Calculated properties

According to RPBE-D3//r2SCAN+rVV10, SiH3(NEt2) adsorbed on hydroxylated α-Al2O3(0001), with 15.3 bridging OH per nm² (molecularly adsorbed at 0.73 per nm²) (remark: not checked against measurements) has a ΔE_ads (negative means binding) of -0.75 eV. At the RPBE-D3//r2SCAN+rVV10 level, SiH3(NEt2) adsorbed on fluorinated monoclinic HfO2(-111), with 18.3 F per nm² (molecularly adsorbed at 0.76 per nm²) (remark: not checked against measurements; the surface is metastable, as it has a lower form; a bond of the surface opens) shows a ΔE_ads (negative means binding) of -0.67 eV. At the RPBE-D3//r2SCAN+rVV10 level, atomic H adsorbed on amorphous SiO2 with 4.1 F per nm² (adsorbate surface density 0.69 × 10¹⁸ m⁻²) (remark: not checked against measurements; distant slab atoms move, so it may depend on the cell's size; one small patch, and a learned potential made the glass; the surface is metastable, as it has a lower form; a bond of the surface opens) shows a ΔE_ads (negative means binding) of -0.58 eV and an E_ads (vs. ½ H2) of 1.71 eV. At the RPA@PBEsol//r2SCAN+rVV10 level, InMe3 adsorbed on bare Si(100), with buckled dimers (p(2×2)) (molecularly adsorbed at 0.85 per nm²) (remark: not checked against measurements; at best metastable, as a reacted form is lower in r2SCAN+rVV10) shows a ΔE_ads (negative means binding) of -0.50 eV. At the rev-vdW-DF2 level, tBuOH adsorbed on bare W(110) (coverage 0.88 per nm², intact) (remark: the same calculation in r2SCAN+rVV10 missed its lab check) shows a ΔE_ads (negative means binding) of -1.02 eV. At the RPBE//rev-vdW-DF2 level, Mo((CH3)3CN)2(N(CH3)2)2 adsorbed on Mo(110) precovered with 4.6 NH per nm² (1.75 nm² surface supercell) (remark: the same calculation in rev-vdW-DF2 missed its lab check on clean surfaces) shows a binding energy to the surface (negative if bound) of 1.00 eV and a ΔΔE_ads vs. clean surface (positive = weaker binding) of 1.44 eV.